Simulation summary

| Crystal | Space group | Case | Method | Result |
|---|---|---|---|---|
| Mn2Ni2Co | Cm | - | PBEsol | unit cell dimension a 4.238 Å; b-axis length 2.446 Å; c-axis length 10.13 Å; crystal density 9.139 g/cm³; mean distance to the closest neighbouring atom 2.430 Å; Ni–neighbour distance averaged over the 12 closest atoms 2.458 Å |
| BiTeSeCl4 | P-1 | - | r²SCAN+D3(BJ) | atomic volume 31.3 Å3/atom |
| D019 MoCo3 | P63/mmc | (0001) surface, 8.1 Å film | WC | net spin moment 0.33 μB/atom |
| Cs2SrZn2Se4 | C2/m | (010) surface, 4.2 Å film | HSE06 | computed VBM–CBM gap 2.71 eV |